Computed values

With PBEsol on HSE06 geometries, we obtain for the model's 24 O atoms bonded to two Si in the amorphous SiO2 on the channel's upper face in a stack of ZrO2/SiO2 on a (001)-oriented silicon substrate (remark: atoms' shifts narrowly missed their lab check; one small model of the interface) a mean initial-state O 1s binding-energy shift (relative to the mean line inside the amorphous SiO2 on the channel's upper face) of -0.01 eV, a lowest initial-state O 1s binding-energy shift (relative to the mean line inside the amorphous SiO2 on the channel's upper face) of -0.22 eV and a highest initial-state O 1s binding-energy shift (relative to the mean line inside the amorphous SiO2 on the channel's upper face) of 0.37 eV. Calculations on the 12 O atoms (those within 4 Å of the defect) at an O vacancy (charge +2; the missing O was bonded to 2 In and 1 Zn; nearest metals Zn at 2.1 Å, In at 2.2 Å, In at 2.4 Å, Ga at 3.1 Å and Ga at 3.4 Å) in InGaZnO4 with an amorphous structure with r2SCAN meta-GGA (remark: not checked against measurements; a learned potential made the glass; without the cell's charged background, about 0.2 eV higher per unit of positive charge) yield a mean initial-state O 1s binding-energy shift (relative to the same atoms without the defect) of 0.30 eV.